First-principles data

DFT-HSE06 run on wurtzite GaN, O_{N}–Li_{Ga}, charge +1, spin 1, about C1 symmetry, nucleus: N with 3 Ga at 1.95 Å and 1 Li at 2.31 Å, with the most spin, mean of 2 alike finished: local p-channel spin population (PAW-sphere projection) = 0.499 electrons
DFT-HSE06 run on cubic Y₂O₃, Cu_{Y}, charge +1, spin 1/2, on the Y site with 6 O at a mean 2.28 Å, about C1 symmetry, nucleus: O with 3 Y at 2.27 to 2.37 Å, with the most spin finished: local p-channel spin population (PAW-sphere projection) = 0.667 electrons
DFT-HSE06 run on monoclinic HfO₂ (P2₁/c, #14), S_{O}–Mg_{Hf}, charge +1, spin 1/2, on the O site with 3 Hf at a mean 2.08 Å, about C1 symmetry, nucleus: O with 3 Hf at 2.07 to 2.13 Å and 1 S at 2.36 Å, 2.36 Å from the atom with the most spin (remark: this charge is never the stable one) finished: local p-channel spin population (PAW-sphere projection) = 0.047 electrons
DFT-HSE06 run on alpha-Al₂O₃, Zn_{Al}–N_{O}, charge +1, spin 1/2, about C1 symmetry, nucleus: O with 1 N at 1.42 Å, 1 Zn at 1.97 Å and 2 Al at 1.99 to 2.16 Å, 1.42 Å from the atom with the most spin (remark: this charge is never the stable one) finished: local p-channel spin population (PAW-sphere projection) = 0.090 electrons
DFT-HSE06 run on h-BN (P63/mmc), Be on B's site next to Si on B's site, at the measured lattice, charge +1, spin 1/2, about C1 symmetry, nucleus: N with 3 B at 1.42 to 1.45 Å, 2.45 Å from the atom with the most spin finished: local p-channel spin population (PAW-sphere projection) = 0.037 electrons